## cell of 16 MgO formula units in the NaCl structure with 4 Zn substituting for Mg, one quasi-random cell, stress-free, space group Fmm2, pseudocubic axes a ≤ b ≤ c
PBEsol results
remark: not checked against measurements; includes local shifts around the defects
mean polar displacement of Mg along a: 0.000 Å
mean polar displacement of Mg along b: 0.000 Å
mean polar displacement of Mg along c: 0.000 Å
ionic polarization from formal charges: 0.1 μC/cm²